Simulation summary

Crystal	Method	E − E_start [eV]
Si: the Si(001) surface with 1 Hf, 1 N and 1 H added, and 1 Si removed, structure fcfe20	PBEsol	-1.43